DFT results

Within r2SCAN+rVV10, a shorted thin-film capacitor of wurtzite-structured GaN(0001) with O-terminated IrO2(101) as top and bottom electrodes (8 cation planes thick, rutile IrO2 strained to fit the film, single domain, at the interface that the polarization points toward) (remark: not checked against measurements; the electrode is strained by up to 5.6%; an interface reacted) is found to have a density of atomic contacts across the interface between film-side Ga and electrode-side O of 7.1 per nm², a closest Ga(film)···O(electrode) contact of 1.91 Å, a mean contact distance d(Ga_film–O_electrode) of 1.99 Å, a density of atomic contacts across the interface between film-side Ga and electrode-side Ir of 8.6 per nm², a closest Ga(film)···Ir(electrode) contact of 2.48 Å and a mean contact distance d(Ga_film–Ir_electrode) of 2.73 Å.